K3SbSe3 in R3m / SevenNet-0 (machine-learned potential) / formation energy: -0.93 eV per atom
La3NOSeS in Cm / DFT (LDA) (remark: doubtful: it includes the strain energy of another functional's geometry) / energy of mixing from La3NOS2 and La3NOSe2 in the C2/m structure: 5.001 meV/atom
CuSn in P6/mmm, hexagonal / WC / density of states within about 0.2 eV of the Fermi level: 0.403 states/eV per atom
CuAsTe in Pnma / BEEF-vdW / volume: 26.3 Å³ per atom